Calculated properties

Within r²SCAN+rVV10, C12H14Cl2N2OSZn (space group P-1) is found to have a hole mass (at 17° from [1−11]) of 8.2 m_e and a hole mass (at 18° from [10−1]) of 15 m_e.
Within r²SCAN+rVV10, orthorhombic Cs<sub>2</sub>P<sub>2</sub>Zr (space group Ibam, No. 72) is found to have a hole mass (along c) of 0.21 m_e, a hole mass (along b) of 0.83 m_e and a hole mass (along a) of 2.5 m_e.
orthorhombic As<sub>3</sub>Cs<sub>5</sub>Ge (space group Pnma, No. 62) was studied in r²SCAN+rVV10, where its hole mass (along b) equals 1.7 m_e, its hole mass (along a) equals 6.8 m_e and its hole mass (along c) equals 7.1 m_e.
Within r²SCAN+rVV10, SrSnO2 (space group Pmmn) is found to have a hole mass (along a) of 0.83 m_e, a hole mass (along c) of 5.6 m_e and a hole mass (along b) of 6.5 m_e.
Within r2SCAN, monoclinic CaO<sub>12</sub>P<sub>4</sub>Sn (space group C2/c, No. 15) is found to have a hole mass (along c) of 1.8 m_e and a hole mass (along b) of 2.6 m_e.
monoclinic AgBr<sub>5</sub>FeNa (space group C2/c, No. 15) was studied in r²SCAN+U+rVV10, where its hole mass (at 3° from c) equals 1.1 m_e, its hole mass (along b) equals 7.4 m_e and its hole mass (at 3° from the normal to the bc plane) equals 10 m_e.
monoclinic Cl<sub>8</sub>NbSn<sub>2</sub> (space group C2/m, No. 12) was studied in r²SCAN+rVV10, where its hole mass (along b) equals 1.1 m_e and its hole mass (at 27° from [101]) equals 1.6 m_e.
monoclinic Ba<sub>3</sub>CrO<sub>9</sub>Ta<sub>2</sub> (space group C2/m, No. 12) was studied in r²SCAN+U, where its hole mass (at 4° from the normal to the bc plane) equals 19 m_e and its hole mass (along b) equals 34 m_e.
Within r2SCAN, orthorhombic Gd<sub>2</sub>GeO<sub>5</sub> (space group Pnma, No. 62) is found to have a hole mass (along b) of 2.5 m_e and a hole mass (along c) of 5.5 m_e.
Within r²SCAN+rVV10, monoclinic CH<sub>9</sub>Cl<sub>2</sub>N<sub>5</sub> (space group P2<sub>1</sub>/c, No. 14) is found to have a hole mass (at 15° from the normal to the ab plane) of 7.7 m_e, a hole mass (at 15° from a) of 14 m_e and a hole mass (along b) of 23 m_e.
tetragonal BO<sub>20</sub>P<sub>5</sub>Sr<sub>6</sub> (space group I-4c2, No. 120) was studied in r2SCAN, where its hole mass (in the ab plane) equals 24 m_e.
Within r2SCAN, Tl2CuMnS4 (space group Fddd) is found to have a hole mass (along a) of 0.34 m_e and a hole mass (along b) of 1.2 m_e.
monoclinic Ac<sub>2</sub>CN<sub>2</sub>Se<sub>2</sub> (space group C2/m, No. 12) was studied in r2SCAN, where its hole mass (at 2° from the normal to the bc plane) equals 0.63 m_e, its hole mass (along b) equals 1.5 m_e and its hole mass (at 2° from c) equals 5.2 m_e.
Within r²SCAN+U, triclinic Ag<sub>2</sub>CoF<sub>8</sub>Sr (space group P1, No. 1) is found to have a hole mass (at 7° from c) of 43 m_e.
Within r2SCAN, Na2SrHfS4 (space group P2/m) is found to have a hole mass (along b) of 0.37 m_e, a hole mass (at 2° from c) of 1.1 m_e and a hole mass (at 2° from the normal to the bc plane) of 15 m_e.
Within r2SCAN, K2Pd(OH)6 (space group R-3) is found to have a hole mass (in the ab plane) of 6.5 m_e and a hole mass (along c) of 5.6 m_e.
triclinic C<sub>8</sub>H<sub>10</sub>N<sub>2</sub>O<sub>4</sub> (space group P-1, No. 2) was studied in r²SCAN+rVV10, where its hole mass (at 6° from [11−1]) equals 5.7 m_e and its hole mass (at 11° from [1−1−1]) equals 8.9 m_e.
hureaulite-type Co<sub>5</sub>(HPO<sub>4</sub>)<sub>2</sub>(PO<sub>4</sub>)<sub>2</sub>·4H<sub>2</sub>O was studied in r²SCAN+U, where its hole mass (along b) equals 27 m_e, its hole mass (at 4° from c) equals 31 m_e and its hole mass (at 4° from the normal to the bc plane) equals 49 m_e.
perovskite KCuF3 (space group I4/mcm) was studied in r2SCAN, where its hole mass (in the ab plane) equals 2.6 m_e and its hole mass (along c) equals 6.0 m_e.
Within r2SCAN, trigonal EuO<sub>6</sub>Rb<sub>3</sub>Sb<sub>2</sub> (space group P-3m1, No. 164) is found to have a hole mass (in the ab plane) of 3.7 m_e and a hole mass (along c) of 6.5 m_e.
orthorhombic CuO<sub>6</sub>Rh<sub>2</sub> (space group Pmn2<sub>1</sub>, No. 31) was studied in r2SCAN, where its hole mass (along c) equals 4.0 m_e, its hole mass (along b) equals 4.8 m_e and its hole mass (along a) equals 4.8 m_e.
Within r²SCAN+rVV10, orthorhombic B<sub>3</sub>H<sub>8</sub>Na (space group Pmn2<sub>1</sub>, No. 31) is found to have a hole mass (along b) of 1.8 m_e, a hole mass (along a) of 3.1 m_e and a hole mass (along c) of 3.3 m_e.
Within r²SCAN+rVV10, monoclinic Br<sub>3</sub>KNaRb (space group P2<sub>1</sub>/m, No. 11) is found to have a hole mass (along a) of 0.56 m_e.
orthorhombic Be<sub>4</sub>BrH<sub>7</sub> (space group Pmn2<sub>1</sub>, No. 31) was studied in r2SCAN, where its hole mass (along b) equals 1.6 m_e, its hole mass (along a) equals 7.9 m_e and its hole mass (along c) equals 16 m_e.